Computed values

Calculations on a single N-for-O substitution in an amorphous InGaZnO4 model obtained by cooling at 3 K ps⁻¹ (at an O site originally bonded to Ga at 1.85 Å, Zn at 2.03 Å, Zn at 2.07 Å, Zn at 2.09 Å) with DD-PBE0 (remark: a learned potential made the glass; not checked against measurements, and a related check on crystals missed; one site in one model) yield a transition level below conduction band (+1/-1) of 1.26 eV and a transition level above valence band (+1/-1) of 2.33 eV.

Calculations on nitrogen substituting for oxygen in amorphous indium gallium zinc oxide (In:Ga:Zn = 2:3:1) (at an O site originally bonded to Ga at 1.86 Å, Ga at 2.06 Å, In at 2.20 Å, In at 2.23 Å) with DD-PBE0 (remark: a learned potential made the glass; not checked against measurements, and a related check on crystals missed; one site in one model) yield a transition level below conduction band (+1/-1) of 1.64 eV and a transition level above valence band (+1/-1) of 2.20 eV.